Simulation summary

| formula | system | functional | remark | result |
|---|---|---|---|---|
| bare Cu(100) | O atom (in O2; bonded to O, and to 2 Cu of the surface; one of 2 alike) of reacted O3 (split into O (on Cu) and O2 (on Cu)), coverage 0.99 per nm² | PBEsol ΔSCF on r2SCAN+rVV10 geometries | other products may be lower | core-level O 1s binding energy (from the Fermi level, calibrated to one measured line) 530.56 eV |
| gas-phase reaction Mo(NMe2)6 → MoH(NMe2)5 + MeN=CH2 | - | ωB97M-V | not checked against measurements | activation enthalpy at 298 K (one step) 223.0 kJ/mol; Gibbs energy of activation at 298 K and 1 bar (one step) 225 kJ/mol; Gibbs energy of activation at 500 K and 1 bar (one step) 225 kJ/mol; Gibbs energy of activation at 700 K and 1 bar (one step) 225 kJ/mol; activation entropy at 298 K and 1 bar (one step) -6 J/(mol K) |
| clean Si(100)-p(2×2) with buckled dimers | surface Si atom (bonded to 3 Si, and to C of the adsorbate; 0.4 Å below the adsorbate-free surface's top heavy atom) beside intact adsorbed HCOOH, adsorbate coverage of 0.85 per nm² | r2SCAN on r2SCAN+rVV10 geometries | at best metastable, as a reacted form is lower | Bader charge of Si (ground state) 0.48 e; Bader charge of Si (with the core hole, counting its charge) -0.91 e |
| freestanding HfO₂ membrane with (1̄01) faces and 8 cation layers, derived from the monoclinic P21/c polymorph | adsorbate density 1 HCl/35 Å² on each face | r2SCAN on r2SCAN+rVV10 geometries | not checked against measurements; sensitive to the arrangement of H | magnitude of the difference between its faces' vacuum levels 0.01 eV |
| cubic zinc-blende Ga₀.₇₅Sc₀.₂₅N with 12.5% of the cations substituted by B | fully relaxed, single Ga₃₀Sc₁₂B₆N₄₈ SQS | GGA-PBEsol | the same calculation in HSE06 missed its lab check | calculated band gap (counting any defect levels) 1.4 eV |
| In-Ga-Zn oxide (amorphous, 1:2:1 metal atomic ratio) | O atom (of a hydroxyl; neighbours In at 2.12 Å (which has 6 O), In at 2.31 Å (6 O); H at 0.967 Å; 0.97 Å from the defect) at interstitial H (charge +1; as a hydroxyl; nearest metals In at 2.7 Å, Ga at 2.9 Å, In at 2.9 Å, Ga at 3.2 Å and Ga at 3.3 Å), broadening width 1 eV, energies corrected to reproduce the experimental peak in ZnO | r2SCAN with half a core hole | not checked against measurements; a learned potential made the glass; includes a lasting rearrangement of the glass | peak cross-section of the O K-edge absorption (1st of 5 peaks) 0.83 Mb; peak cross-section of the O K-edge absorption (2nd of 5 peaks) 0.98 Mb; peak cross-section of the O K-edge absorption (3rd of 5 peaks) 0.99 Mb; peak cross-section of the O K-edge absorption (4th of 5 peaks) 0.80 Mb; peak cross-section of the O K-edge absorption (5th of 5 peaks) 0.46 Mb |
| monoclinic ZrO₂ | S atom occupying an O lattice site, 3-fold Zr-coordinated O site, mean distance 2.09 Å, total magnetic moment 0 μB for q = +6 and 1 μB for q = +5, metastable configuration for q = +5 | r²SCAN | it has rearranged away from the named sites; one charge is never the lowest (negative U); an unsure charge correction | mass-weighted displacement ΔQ between the charge states (+6/+5) 1.69 amu^½ Å; largest displacement of an atom between the charge states (+6/+5) 0.13 Å |
| amorphous In-Ga-Zn oxide (In:Ga:Zn = 3:1:1) | O atom (bonded to 2 In and 1 Ga; 2.05 Å from the defect) at interstitial H (charge -1; as a hydroxyl; nearest metals In at 2.7 Å, In at 2.8 Å, In at 2.9 Å, In at 3.0 Å and Zn at 3.1 Å) | r²SCAN | not checked against measurements; a learned potential made the glass; metals trap two of the electrons, and in HSE06 such forms are almost never as stable as charge +1; includes a lasting rearrangement of the glass; without the cell's charged background, about 0.2 eV higher per unit of positive charge; with the core hole its sign may differ | initial-state O 1s binding-energy shift (relative to its element's mean in the defect-free film) 0.24 eV; initial-state O 1s binding-energy shift (relative to the same atom without the defect) 0.28 eV |
| interstitial H in amorphous In-Zn oxide (In:Zn = 1:3) | - | HISS | a learned potential made the glass; not checked against measurements | standard deviation over samples of the transition level (+1/-1, between each charge's most stable site, counting only the hydride at -1) 0.12 eV |
| TMS-functionalized α-cristobalite SiO₂(101) with 2.4 O-TMS and 2.4 OH per nm² | O atom (in O2; bonded to O, and to Si of the surface) of reacted O2 (turned into CH3O2 (with CH3 from the slab, on Si)), adsorbate coverage of 0.61 per nm² | r2SCAN ΔSCF on r2SCAN+rVV10 geometries | its lab check passed, but had no case like this; one of several forms of this termination; other products may be lower; less sure, as electrons probably drifted into a level that the hole pulls down | core-level O 1s binding energy (from the vacuum level of the adsorbate-free surface, calibrated to one measured line) 537.95 eV; core-level O 1s binding-energy shift (relative to the substrate's own line) 0.69 eV; final-state (screening) part of the O 1s shift (relative to the substrate's own line) -0.45 eV |
| In-Ga-Zn oxide (amorphous, 3:1:2 metal atomic ratio) | O atom (neighbours Zn at 1.98 Å (which has 4 O), Zn at 1.99 Å (4 O), In at 2.12 Å (5 O), In at 2.20 Å (4 O); 2.84 Å from the defect) at an O vacancy (charge +1; the missing O was bonded to 4 In; nearest metals In at 1.9 Å, In at 2.2 Å, In at 2.3 Å, In at 2.4 Å and Ga at 3.4 Å) | LAK on r2SCAN geometries | not checked against measurements; a learned potential made the glass; it may ionize in a larger cell | isotropic ¹⁷O hyperfine coupling -92.0 MHz; principal ¹⁷O hyperfine value (smallest in size) -76.0 MHz; principal ¹⁷O hyperfine value (middle in size) -77.0 MHz; principal ¹⁷O hyperfine value (largest in size) -124 MHz |
| amorphous TiO2 with 4.1 OH per nm² | reaction [C2H5O]* + Ru(EtCp)2 → EtCp* + [C2H5O]Ru(EtCp) (Ru(EtCp)2 = bis(ethylcyclopentadienyl)ruthenium) at a full inhibitor layer of ethanol (bound by EtOH + OH* → C2H5O* + H2O; 4.1 per nm²), 1.46 nm² cell, gas at 10 Pa | transition-state theory on optB88-vdW//r2SCAN+rVV10 | not checked against measurements; no saddle was found; one patch of a glass that a learned potential made; the products lie above the transition state; with estimated vibrations | log10 of the net rate per site in s⁻¹, ignoring competing reactions (150 °C) -23.6; log10 of the net rate per site in s⁻¹, ignoring competing reactions (250 °C) -18.4; log10 of the net rate per site in s⁻¹, ignoring competing reactions (350 °C) -14.9 |